Simulation summary

crystal & case & theory & remark & result \\
\hline
AlMe2Cl adsorbed on a free monolayer of WS2 & intact molecule, surface coverage 0.72 nm^-2 & rev-vdW-DF2//r2SCAN+rVV10 & not checked against measurements & adsorption energy relative to half a free dimethylaluminum chloride molecule, [AlMe2Cl]2 0.11 eV \\
the gas-phase dissociation PH2(SiMe3)⁺ → PH(SiMe3) + H⁺ & - & ωB97M-V//ωB97X-D3(BJ) & not checked against measurements & energy change on dissociation at 0 K 8.66 eV \\